| formula | system | method | remark | result |
|---|---|---|---|---|
| reaction NiCp(NO)* → Ni(cyclo[CCHCHCHCH])(NO)* + H* on Ni/Si-terminated NiSi(111) precovered with 5.2 Cl per nm² | surface cell area 1.16 nm² | rev-vdW-DF2 | this method missed its lab check on clean surfaces' barriers; the layer rearranges into a higher form than its reference, and a lower one may exist; the barrier may be too high, as the path starts above the reactants' lowest state; the search may have missed a lower arrangement of the layer | transition-state energy relative to the adsorbed reactant 2.43 eV |
| surface reaction CH₃CHCH₂* → CH₂CHCH₂* + H* over PtSi(011), Si-terminated, axes b < a < c, with a preadsorbed Pt density of 12.7 per nm² | surface cell area 1.58 nm² | optB88-vdW//rev-vdW-DF2 | the same calculation in rev-vdW-DF2 missed its lab check on clean surfaces' barriers; the surface itself rearranges; the layer rearranges into a lower form than its reference; the layer has a lower arrangement that the search missed; counts from the reactant's rearranged layer; the layer is metastable | transition-state energy relative to the adsorbed reactant 0.80 eV |
| MoO₂Cl₂* → MoOCl₂* + O* on Mo-precovered, Si-terminated Mo₃Si(110) (17.7 Mo/nm²) | surface cell area 1.35 nm² | r²SCAN+rVV10//rev-vdW-DF2 | the same calculation in rev-vdW-DF2 missed its lab check on clean surfaces' barriers; an adsorbed state may be short-lived; it may split as it lands; the barrier may be far too high, as the path may not begin at the reactant's lowest pose | transition-state energy relative to the adsorbed reactant 0.52 eV |
| the reaction CH3CC* → CH2CC* + H* on Al-terminated Ni2Al3(10-11) | - | rev-vdW-DF2 | this method missed its lab check | transition-state energy relative to the adsorbed reactant 1.13 eV |
| the reaction Ru(cymene)(chd)* → Ru(cyclo[C(CH(CH2)(CH3))CHCHC(CH3)CHCH])(chd)* + H* on Ru(10-15) precovered with 0.6 cymene per nm² | 1.69 nm² cell, chd: 1,3-cyclohexadiene, cymene: p-cymene | optB88-vdW//rev-vdW-DF2 | the same calculation in rev-vdW-DF2 missed its lab check on clean surfaces' barriers; an adsorbate's ring lies on the surface, and has nearly left its metal; it may split as it lands; the search may have missed a lower arrangement of the layer | transition-state energy relative to the adsorbed reactant 0.70 eV |
| SiHN(CH₂CH(CH₃)(O))(CH₃)₂* → SiN(CH₂CH(CH₃)(O))(CH₃)₂* + H* on the Ni(111) surface | - | RPBE//rev-vdW-DF2 | - | transition-state energy relative to the adsorbed reactant 0.42 eV |
| Al(acac)Cl₂* = AlCl₂* + acac* on NiAl(100) (Al-terminated) | acac: acetylacetonate | rev-vdW-DF2 | this method missed its lab check; an adsorbate has partly split; DFT didn't follow the whole path | transition-state energy relative to the adsorbed reactant 0.89 eV |
| the reaction (CH3)3CNH2* → CH3C(CH2)(CH3)NH2* + H* on Mo(110) precovered with 1.8 CH2CHCHCH2 per nm² | 1.12 nm² cell | RPBE//rev-vdW-DF2 | the layer has a lower arrangement that the search missed | transition-state energy relative to the adsorbed reactant 0.91 eV; change in transition-state energy from the clean surface, with both energies relative to the gas 0.42 eV |
| SiI₃OCH₃* → CH₃O* + SiI₃* on HfSi(210) (Si-term., b < c < a) | - | r²SCAN+rVV10//rev-vdW-DF2 | the same calculation in rev-vdW-DF2 missed its lab check; an adsorbate has partly split; the path may rise further; it probably has a faster way to split; only an estimate, as no saddle converged | transition-state energy relative to the adsorbed reactant 0.19 eV |
| the reaction CH3OH* → CH3* + OH* on Rh(111) precovered with 2.5 Me-amd per nm² | 1.57 nm² cell, Me-amd: N,N'-dimethylacetamidinate | RPBE//rev-vdW-DF2 | the barrier may be too high, as the path starts above the reactants' lowest state | transition-state energy relative to the adsorbed reactant 2.34 eV; E_a,rev (from separately adsorbed products) 1.85 eV; E_TS relative to the gas-phase reactant 2.30 eV |
| reaction cyclo[CH2CHCHCHCHCH]* → C6H6* + H* on Al/Ru-terminated RuAl(110) | - | optB88-vdW//rev-vdW-DF2 | the same calculation in rev-vdW-DF2 missed its lab check | transition-state energy relative to the adsorbed reactant 0.67 eV |
| reaction Ir(C2H4)2(acac)* → Ir(C2H4)(acac)* + C2H4* on Ir(211) precovered with 1.6 acac per nm² | 1.82 nm² cell, acac: acetylacetonate | RPBE//rev-vdW-DF2 | the layer has a lower arrangement that the search missed; the barrier may be too high, as the path starts above the reactants' lowest state; the layer rearranges into a higher form than its reference, and a lower one may exist; the search may have missed a lower arrangement of the layer; DFT didn't follow the whole path; the reactant is unbound in this method, so this means little | transition-state energy relative to the adsorbed reactant 0.51 eV |